Computed values

## TaNbC (space group Cm)
r²SCAN results
mean distance from Nb to its 3 nearest neighbours: 2.194 Å
mean distance from Ta to its 3 nearest neighbours: 2.182 Å